At the PET-OMat-S (machine-learned potential) level, Ti$_{2}$Ta$_{2}$Co$_{3}$RuAl$_{8}$ (Fmm2) shows a formation energy from the elements of -0.35 eV/atom.

At the PBEsol level, the RuOsTe$_{4}$(110) surface (P2/m) (6.4 Å thick) shows a surface energy per unit area of 0.84 J m-2.

At the r2SCAN+rVV10 level, the K$_{2}$CuVS$_{4}$(100) surface (Fddd) (6.7 Å thick) shows a magnetization M of 0.10 μ_B/atom.

At the r2SCAN level, the Zr$_{4}$CuSe$_{4}$S$_{4}$(001) surface (F$\bar{4}$3m) (10.4 Å thick) shows a WF of 4.60 eV.

At the HSE06 level, a neutral zirconium monovacancy (next to 11 Zr) in YZr$_{11}$ (P6/mmm) (Zr-rich environment, 36 atoms per supercell) (remark: doubtful: it includes the strain energy of another functional's geometry) shows a ΔE$_{f}$ of 1.18 eV.

At the HSE06 level, the (010) surface of RhCoCuAl3 (Amm2) (6.2 Å film) (remark: doubtful: it includes the strain energy of another functional's geometry) shows a surface energy per unit area of 1.56 J m-2.

According to r2SCAN+rVV10, the CrRu$_{2}$(100) surface (C2/m) (4.6 Å thick) has a surface energy per unit area of 3.30 J m-2.

At the mBEEF level, the PtPd$_{2}$Al(101) surface (I4/mcm) (4.4 Å thick) shows an average DOS within approximately ±0.2 eV of the Fermi level of 0.821 states/eV per atom.

According to PBEsol, the (001) surface of LuSn2 (Cmcm) (4.3 Å film) has a WF of 3.80 eV.

According to PBEsol, lead at the gallium position (site 5 of 7) in Ga$_{7}$As$_{3}$Sb$_{4}$ (Cm) (1/21 substitution) (remark: doubtful: it includes the strain energy of another functional's geometry) has a substitution energy of 1.43 eV.

According to HSE06, Ni substituting for Cu (site 1 of 2) in Cu3Si (Pmmn) (1 in 24) (remark: doubtful: it includes the strain energy of another functional's geometry) has a substitution energy of -0.49 eV.

At the HSE12 level, a two-dimensional structure of CdCl2-type nickel dioxide (1L) shows an EA of 6.65 eV.

At the BLYP level, the Cs$_{3}$H$_{2}$F(001) surface (Immm) (6.5 Å thick) shows a valence band maximum below the vacuum level of 2.29 eV.

According to HISS, the GaAl$_{4}$N$_{2}$As$_{3}$(11$\bar{2}$0) surface (R3m) (7.3 Å thick) (remark: doubtful: it includes the strain energy of another functional's geometry) has a surface energy per unit area of 0.04 J m-2.

At the r2SCAN level, S substituting for F (2-fold site) in LiTl4F5 (I4/m) (1 in 15) (remark: doubtful: it includes the strain energy of another functional's geometry) shows a substitution energy of 5.59 eV.

According to MACE-MPA-0 (machine-learned potential), a neutral arsenic-on-phosphorus antisite defect in Rb$_{2}$AsP$_{2}$ (Fmmm) (50-atom supercell, referenced to the pure elements) has a ΔE$_{f}$ of 0.09 eV.